Calculated properties

DFT-LDA run on Zn2Si (space group Fm-3m, No. 225) finished: lowest optical-branch frequency at the BZ center (negative for an imaginary mode) = 135.7 cm^-1
DFT (PBEsol) run on chalcopyrite AgInSe2 (space group I-42d) finished: lowest optical-branch frequency at the BZ center (negative for an imaginary mode) = 25.91 cm^-1, lattice thermal conductivity κ⊥ (normal to c) at 300 K = 1.431 W m-1 K-1, isotopically pure lattice thermal conductivity κ_pure at 300 K, averaged over x, y and z = 1.397 W m-1 K-1; vs experimental value: thermal conductivity 3 W/(m K) (chalcopyrite, 300 K)
HSE06 hybrid DFT run on VRh (space group P2/m, No. 10), +2% (001) biaxial strain finished: lowest optical-branch frequency at the BZ center (negative for an imaginary mode) = 108.8 cm^-1
r2SCAN meta-GGA run on MgCd2ZnSe4 (space group Pmm2, No. 25) finished: lowest optical-branch frequency at the BZ center (negative for an imaginary mode) = 42.01 cm^-1, average lattice thermal conductivity at 300 K = 6.156 W m-1 K-1, isotopically pure lattice thermal conductivity κ_pure at 300 K, averaged over x, y and z = 6.313 W m-1 K-1
DFT (PBEsol) run on Al5P2As2Sb (space group Imm2, No. 44) finished: lowest optical-branch frequency at the BZ center (negative for an imaginary mode) = 61.80 cm^-1, average lattice thermal conductivity at 300 K = 22.81 W m-1 K-1, isotopically pure lattice thermal conductivity κ_pure at 300 K, averaged over x, y and z = 22.96 W m-1 K-1
r2SCAN meta-GGA run on Mo2RhNi (space group Pmmm) finished: lowest optical-branch frequency at the BZ center (negative for an imaginary mode) = 129.6 cm^-1
HSE06+D3(BJ) run on La4Se3OAt4 (space group Cm) finished: lowest optical-branch frequency at the BZ center (negative for an imaginary mode) = -89.47 cm^-1
PET-MAD-S 1.6 (machine-learned potential) run on ScHfN2 (space group R-3m, No. 166) finished: lowest optical-branch frequency at the BZ center (negative for an imaginary mode) = 183.1 cm^-1
r2SCAN meta-GGA run on Ag2GeTe3 (space group Imm2, No. 44) finished: lowest optical-branch frequency at the BZ center (negative for an imaginary mode) = 22.38 cm^-1
r2SCAN meta-GGA run on VMo3 (space group Immm, No. 71) finished: lowest optical-branch frequency at the BZ center (negative for an imaginary mode) = 185.2 cm^-1, λep = 0.252, electron MFP at 300 K = 17.84 nm
PET-OMat-S (machine-learned potential) run on iron diboride (space group Pmmn, No. 59) finished: lowest optical-branch frequency at the BZ center (negative for an imaginary mode) = 235.9 cm^-1
GAM run on CaAg2In (space group P4/mmm, No. 123) finished: lowest optical-branch frequency at the BZ center (negative for an imaginary mode) = 72.16 cm^-1
DFT (PBEsol) run on Sr2Li2CoO2S2 (space group I4/mmm), -0.75% uniaxial strain along [001] finished: lowest optical-branch frequency at the BZ center (negative for an imaginary mode) = 101.1 cm^-1
AM05 run on cubic spinel zinc orthosilicate finished: lowest optical-branch frequency at the BZ center (negative for an imaginary mode) = 97.33 cm^-1
DFT (PBEsol) run on CsK2ScP2O8 (space group P-3m1, No. 164), uniaxially strained by -2.4% along [11-20] finished: lowest optical-branch frequency at the BZ center (negative for an imaginary mode) = 36.23 cm^-1, orientationally averaged electronic relative permittivity εr,∞ = 3.059, long-wavelength index of refraction (isotropic average) = 1.749
r2SCAN meta-GGA run on BeZnTe2 (space group Pmn21, No. 31), uniaxially strained by +1.2% along [001] finished: lowest optical-branch frequency at the BZ center (negative for an imaginary mode) = 54.97 cm^-1, orientationally averaged electronic relative permittivity εr,∞ = 7.371, long-wavelength index of refraction (isotropic average) = 2.715